crystal & system & functional & average length of the bonds undergoing the stretching vibration [angstrom] & Cartesian interatomic force constant along the bond [eV/Å²] \\
\hline
α-cristobalite SiO$_2$(101) slab bearing 4.9 single silanols (≡Si-OH) per square nanometer of surface & band of the Si-O stretch of OH bonded to Si (mixed with the bend of OH bonded to Si; motion of the slab's own bonds; the lower in wavenumber of 2 such; 2 modes per cell) at the reacting site before the step O-MoOCl3* + H2O → O-MoOCl2(OH)* + HCl (earlier: MoOCl4 binds at O-H and loses Cl as HCl), 1.6 nm² cell & r2SCAN+rVV10 & 1.632 & 25.7 \\